Q: What does r²SCAN give for the rhombohedral Ti<sub>2</sub>InN (11-20) surface (space group R3m, #160) (slab thickness = 9.1 Å)?
A: The mean NN distance is 2.239 Å, the film thickness measured between the outermost atomic centers is 7.864 Å and the minimum nearest-neighbour distance is 1.920 Å.

Q: What does r²SCAN give for the orthorhombic Pd<sub>2</sub>Cu<sub>3</sub>Ga<sub>8</sub> (010) surface (space group Cmmm, #65) (slab thickness = 18.4 Å)?
A: The mean NN distance is 2.505 Å, the film thickness measured between the outermost atomic centers is 18.14 Å and the minimum nearest-neighbour distance is 2.425 Å.

Q: What does r²SCAN give for the (11-20) surface of ScPt4Al3 (space group R-3m) (4.3 Å film)?
A: The mean NN distance is 2.511 Å, the film thickness measured between the outermost atomic centers is 2.449 Å and the minimum nearest-neighbour distance is 2.458 Å.

Task: estimate the HSE result for ThFr2I6(10-10) surface (space group P-3m1) (21.8 Å slab).
Answer: mean NN distance 3.306 Å, film thickness measured between the outermost atomic centers 20.00 Å and minimum nearest-neighbour distance 3.038 Å